DFT results

AlGa2As3 (space group Cm, No. 8) | GFN1-xTB (tight binding) | configurational energy relative to the ordered Cm structure containing 50% unlike pairs: 6.871 meV atom⁻¹